First-principles data

At the r²SCAN+SOC level, electrons as charge carriers in orthorhombic beryllium silicon nitride (Pna21) shows a maximum power factor per unit relaxation time (PF/τ) at room temperature of 11 ×10¹⁰ W/(m K² s), a maximum power factor per unit relaxation time (PF/τ) at 600 K of 38 ×10¹⁰ W/(m K² s) and a maximum power factor per unit relaxation time (PF/τ) at 900 K of 71 ×10¹⁰ W/(m K² s).
At the HSE06+SOC level, electrons in Y2Se3 (Fddd) shows a maximum power factor per unit relaxation time (PF/τ) at room temperature of 11 ×10¹⁰ W/(m K² s), a maximum power factor per unit relaxation time (PF/τ) at 600 K of 28 ×10¹⁰ W/(m K² s) and a maximum power factor per unit relaxation time (PF/τ) at 900 K of 45 ×10¹⁰ W/(m K² s).
At the HSE06+SOC level, mobile holes (h⁺) in CdInSbTe (R3m) shows a peak relaxation-time-normalized power factor at room temperature with S at least 100 μV K⁻¹ in absolute value of 3.8 ×10¹⁰ W/(m K² s).
At the r²SCAN+SOC level, holes in CaBi6V4O20 (P-1) shows a maximum power factor per unit relaxation time (PF/τ) at room temperature of 8.8 ×10¹⁰ W/(m K² s), a maximum power factor per unit relaxation time (PF/τ) at 600 K of 9.2 ×10¹⁰ W/(m K² s) and a maximum power factor per unit relaxation time (PF/τ) at 900 K of 9.3 ×10¹⁰ W/(m K² s).
At the r²SCAN+SOC level, electrons as charge carriers in IrGa3 (P42/mnm) (remark: The undoped crystal's own electrons and holes change the coefficient by 10 μV/K or more up to 10¹⁹ per cm³ at 300 K, up to 10²⁰ at 600 K and up to 10²⁰ at 900 K, and the second set's often at heavier doping and lower temperature too. Those values, of which some even have their sign reversed, hang on the gap, and on giving electrons and holes the same relaxation time. HSE06 gives these bands no gap) shows a peak relaxation-time-normalized power factor at 600 K with S at least 100 μV K⁻¹ in absolute value of 29 ×10¹⁰ W/(m K² s).
At the HSE06+SOC level, electrons as charge carriers in SrLaCuTe2S (Cmcm) shows a maximum power factor per unit relaxation time (PF/τ) at room temperature of 3.2 ×10¹⁰ W/(m K² s), a maximum power factor per unit relaxation time (PF/τ) at 600 K of 8.8 ×10¹⁰ W/(m K² s) and a maximum power factor per unit relaxation time (PF/τ) at 900 K of 16 ×10¹⁰ W/(m K² s).
According to r²SCAN+SOC, electrons as charge carriers in alpha-arsenic(III) telluride (C2/m) (remark: The undoped crystal's own electrons and holes change the coefficient by 10 μV/K or more up to 10¹⁸ per cm³ at 600 K and up to 10¹⁹ at 900 K, and the second set's often at heavier doping and lower temperature too. Those values hang on the gap, and on giving electrons and holes the same relaxation time. r2SCAN usually makes a gap too narrow. HSE06 gives these bands a gap of 0.58 eV) has a maximum power factor per unit relaxation time (PF/τ) at room temperature of 11 ×10¹⁰ W/(m K² s), a maximum power factor per unit relaxation time (PF/τ) at 600 K of 31 ×10¹⁰ W/(m K² s) and a maximum power factor per unit relaxation time (PF/τ) at 900 K of 59 ×10¹⁰ W/(m K² s).
According to HSE06+SOC, electrons as charge carriers in BaCa2V2O8 (R-3) (remark: The electrons are so heavy that they may hop rather than move in bands, which the calculation assumes) has a maximum power factor per unit relaxation time (PF/τ) at room temperature of 12 ×10¹⁰ W/(m K² s), a maximum power factor per unit relaxation time (PF/τ) at 600 K of 12 ×10¹⁰ W/(m K² s) and a maximum power factor per unit relaxation time (PF/τ) at 900 K of 11 ×10¹⁰ W/(m K² s).
At the r²SCAN+SOC level, electrons as charge carriers in rhombohedral boron carbide shows a maximum power factor per unit relaxation time (PF/τ) at room temperature of 23 ×10¹⁰ W/(m K² s), a maximum power factor per unit relaxation time (PF/τ) at 600 K of 51 ×10¹⁰ W/(m K² s) and a maximum power factor per unit relaxation time (PF/τ) at 900 K of 67 ×10¹⁰ W/(m K² s).
At the HSE06+SOC level, electrons as charge carriers in Sr2ScGaS5 (Cmc21) shows a peak relaxation-time-normalized power factor at room temperature with S at least 100 μV K⁻¹ in absolute value of 5.5 ×10¹⁰ W/(m K² s).
At the r²SCAN+SOC level, mobile holes (h⁺) in ordered Mg0.5Cd0.5Te (R3m) shows a maximum power factor per unit relaxation time (PF/τ) at room temperature of 6.7 ×10¹⁰ W/(m K² s), a maximum power factor per unit relaxation time (PF/τ) at 600 K of 18 ×10¹⁰ W/(m K² s) and a maximum power factor per unit relaxation time (PF/τ) at 900 K of 31 ×10¹⁰ W/(m K² s).
According to r²SCAN+SOC, electrons in Cu2MgSiSe2S2 (C2) has a maximum power factor per unit relaxation time (PF/τ) at room temperature of 5.5 ×10¹⁰ W/(m K² s), a maximum power factor per unit relaxation time (PF/τ) at 600 K of 25 ×10¹⁰ W/(m K² s) and a maximum power factor per unit relaxation time (PF/τ) at 900 K of 51 ×10¹⁰ W/(m K² s).